AbA–BcB–CaC–BcB–CaC–BcB-stacked 6-layer WS2 slab, site letters run upward through the stack, cations lowercase and anions uppercase by LDA (remark: not checked against measurements) -> spacing between the facing atomic planes of layers 1 and 2 (from the bottom) 2.934 Å, spacing between the facing atomic planes of layers 2 and 3 (from the bottom) 2.940 Å, spacing between the facing atomic planes of layers 3 and 4 (from the bottom) 2.944 Å, spacing between the facing atomic planes of layers 4 and 5 (from the bottom) 2.942 Å, spacing between the facing atomic planes of layers 5 and 6 (from the bottom) 2.934 Å
6-layer stack of BN in Ab Ca Ab Ca Ab Bc stacking, site letters run upward through the stack, cations lowercase and anions uppercase by LDA (remark: not checked against measurements) -> spacing between the facing atomic planes of layers 1 and 2 (from the bottom) 3.225 Å, spacing between the facing atomic planes of layers 2 and 3 (from the bottom) 3.228 Å, spacing between the facing atomic planes of layers 3 and 4 (from the bottom) 3.228 Å, spacing between the facing atomic planes of layers 4 and 5 (from the bottom) 3.229 Å, spacing between the facing atomic planes of layers 5 and 6 (from the bottom) 3.229 Å
5-layer stack of InSe in AbbA CaaC AbbA BccB CaaC stacking, site letters run upward through the stack, cations lowercase and anions uppercase by optB86b-vdW (remark: not checked against measurements; sensitive to the choice of valence shells) -> spacing between the facing atomic planes of layers 1 and 2 (from the bottom) 3.016 Å, spacing between the facing atomic planes of layers 2 and 3 (from the bottom) 3.012 Å, spacing between the facing atomic planes of layers 3 and 4 (from the bottom) 3.012 Å, spacing between the facing atomic planes of layers 4 and 5 (from the bottom) 3.015 Å